Task: estimate the r²SCAN+rVV10//rev-vdW-DF2 result for the reaction TiCl* + H* → Ti* + HCl* on Al-terminated γ-TiAl(110) (remark: this method puts whole depositions too far uphill; the energy of spin polarization is rev-vdW-DF2's; the slab's lower magnetic state isn't used).
Answer: reaction energy with each species adsorbed separately 2.76 eV

Task: estimate the optB88-vdW//rev-vdW-DF2 result for the dissociation step *CH$_{3}$CO → *CH$_{3}$ + *CO on O/Ru(0001) with 13.8 O atoms per nm² already on the surface (1.02 nm² cell) (remark: not checked against measurements).
Answer: reaction energy with each species adsorbed separately 0.54 eV

Task: estimate the RPBE//rev-vdW-DF2 result for the reaction Mo(C2H5)Cp2Cl* → MoCp2Cl* + C2H5* on Mo(110) (remark: this method puts whole depositions too far uphill).
Answer: reaction energy with each species adsorbed separately -0.66 eV

Q: What does r²SCAN+rVV10//rev-vdW-DF2 give for CH$_{3}$NH(a) → CH$_{3}$(a) + NH(a) on the rhodium (111) surface (remark: not checked against measurements; the slab's lower magnetic state isn't used)?
A: The reaction energy with each species adsorbed separately is -0.39 eV.